sphalerite (ZnS), zinc vacancy next to a sodium substitutional on zinc, charge state -1
functional: r2SCAN
remark: such values missed their lab check, which had only other elements
S 2p binding energy shift relative to defect-free bulk in the initial-state approximation (single atom 3.9 Å from the defect centre): -1.13 eV
Zn 2p core-electron binding energy shift ΔCEBE referenced to defect-free bulk (initial-state model, mean of 2 atoms at a distance of 4.9 Å from the defect centre): -0.44 eV
Zn 2p core-electron binding energy shift ΔCEBE referenced to defect-free bulk (initial-state model, mean of 2 atoms at a distance of 5.0 Å from the defect centre): -0.53 eV
Zn 2p binding energy shift relative to defect-free bulk in the initial-state approximation (single atom 5.5 Å from the defect centre): -0.56 eV

amorphous indium gallium oxide with an atomic In:Ga ratio of 1:2, H atom (neighbours Ga at 1.74 Å (which has 4 O), In at 1.95 Å (5 O), In at 2.45 Å (5 O); nearest O at 2.33 and 2.41 Å) at interstitial H (charge -1; as H on metal; nearest metals Ga at 1.7 Å, In at 1.9 Å, In at 2.4 Å, Ga at 2.9 Å and Ga at 3.4 Å)
functional: LAK on r2SCAN geometries
remark: such values missed their lab check, which had only other elements; a learned potential made the glass; usually not the lowest form at this charge
quadrupolar coupling C_Q(²H): -0.041 MHz
quadrupolar asymmetry parameter η_Q: 0.55

HfO2-on-silicon system with (001) substrate orientation, O atom (bonded to 2 Hf at 1.90 to 2.03 Å with an angle of 127°; 4.1 Å from the defect's centre; 2.4 Å into the amorphous HfO2 from the interface) at an O vacancy (charge +1; spin moment 1 μB; 3.2 Å into the amorphous HfO2 from the interface) in a stack
functional: PBEsol ΔSCF on HSE06 geometries
remark: atoms' shifts narrowly missed their lab check; one small model of the interface; the mean of any spin-split line; not converged with the cell's size
XPS binding-energy shift of O 1s from the same atom's defect-free value: 0.53 eV

the reaction IrH(PF3)4* → IrH(PF3)3* + PF3* on Ir(111) precovered with 5.0 P per nm², 1.61 nm² cell
functional: harmonic transition-state theory on optB88-vdW//rev-vdW-DF2
remark: the same calculation in rev-vdW-DF2 missed its lab check on clean surfaces' barriers
log₁₀ of the forward rate constant k_f (s⁻¹) at 200 °C: 4.1
log₁₀ of the forward rate constant k_f (s⁻¹) at 300 °C: 5.7
log₁₀ of the forward rate constant k_f (s⁻¹) at 400 °C: 6.8
common logarithm of the reaction probability per molecule striking the surface from the gas at 300 °C: -6.0

c-BP, copper substitutional on boron, 1E20 defects/cc, defect charge -2, free-carrier scattering off
functional: PBEsol (partly with r2SCAN force constants) + T-matrix and Boltzmann transport
remark: the same calculation in r2SCAN missed its lab check on dopants that give free carriers; from a small supercell, whose images affect the defect strongly
phonon thermal conductivity k_ph at 300 K for a Casimir length of 20 nm: 25.5 W/m-K
phonon thermal conductivity k_ph at 300 K for a Casimir length of 100 nm: 54.3 W/m-K
phonon thermal conductivity k_ph at 300 K for a Casimir length of 1000 nm: 89.1 W/m-K

HfZrO4 (Pc), N on O's site next to Sr on Hf's site, polar orthorhombic phase, Hf and Zr in alternate (001) planes, charge 0, spin 1/2, on the O site with 2 Hf and 1 Zr at a mean 2.11 Å, about C1 symmetry, nucleus: O with 2 Zr at 2.06 to 2.18 Å and 1 Hf at 2.13 Å, 2.68 Å from the atom with the most spin
functional: PBEsol on HSE06 geometries
¹⁷O isotropic hyperfine coupling constant: -9.45 MHz
uniaxial hyperfine constant b of the oxygen-17 nucleus (A∥ = a + 2b): -5.92 MHz
eQV_zz/h at the ¹⁷O nucleus: 2.02 MHz
site spin magnetisation (Voronoi-cell integration): 0.037 electrons

reaction Al(CH3CH(CH2)CH3)2Cl* → Al(CH3CH(CH2)CH3)Cl* + CH3CH(CH2)CH3* on Al/Cu-terminated η2-CuAl(001) (axes b < c < a)
functional: r2SCAN+rVV10//rev-vdW-DF2
remark: the same calculation in rev-vdW-DF2 missed its lab check; no saddle was found on the path
activation energy along the proposed path, from the adsorbed reactant: 0.16 eV
E_a,app along the proposed path (gas-phase reactant as reference): -1.91 eV

alpha-Al2O3 (R-3c), La on Al's site next to a vacancy of O, net spin 0 μB at charge +2 and 1 μB at charge +1, in a metastable form at charge +2
functional: DD-r2SCAN
remark: such values missed their lab check
photoluminescence linewidth at 0 K for recombination of a conduction-band electron with the defect in charge state +2: 0.70 eV
PL FWHM (0 K, hole capture, initial charge +1): 0.71 eV

adsorbed HCOOH splitting into adsorbed HCO and OH on Ru(10-15) predosed with 1.8 (EtCp) per nm², supercell area of 1.69 nm²
functional: rev-vdW-DF2
remark: this method missed its lab check on clean surfaces' barriers
reverse barrier height, E_b,rev, from products at infinite separation on the surface: 1.28 eV

a shorted capacitor of wurtzite Al0.67Sc0.33N (0001) between Ti-ended TiN(111) electrodes, 8 cation planes thick, ordered alloy with zigzag chains of the rarer cation, rock-salt TiN strained to fit the film, abrupt single-domain model, polarized from bottom to top, with one added H atom in the layer of cation plane 6 from the bottom, one per 55 Å², neutral cell
functional: PBEsol on r2SCAN+rVV10 geometries
remark: not checked against measurements; the electrode is strained by up to 5.6%
formation energy of the added H, relative to H2 at 0 K, uncorrected: 0.98 eV

cubic Y2O3 (Ia-3, no. 206), silicon substitutional on yttrium next to a nitrogen substitutional on oxygen, charge +3, spin 1/2, on the Y site with 6 O at a mean 2.28 Å, about C1 symmetry, nucleus: O with 3 Y at 2.17 to 2.19 Å, 2.99 Å from the atom with the most spin
functional: PBEsol on HSE06 geometries
¹⁷O isotropic hyperfine coupling constant: -5.85 MHz
uniaxial hyperfine constant b of the oxygen-17 nucleus (A∥ = a + 2b): -5.99 MHz
eQV_zz/h at the ¹⁷O nucleus: 1.09 MHz
site spin magnetisation (Voronoi-cell integration): 0.039 electrons

Ge dangling bond back-bonded to three Ge atoms near the GeO2/Ge(001) interface, 1.5 Å into the Ge from interface 2, total charge 0, reaction: Ge-H + HF → Ge-F + H2
functional: HSE06
remark: one path at one site in one model; the reactants have a lower arrangement; not checked against measurements
forward reaction barrier: 1.78 eV
reaction energy ΔE_r (E_FS − E_IS): 0.13 eV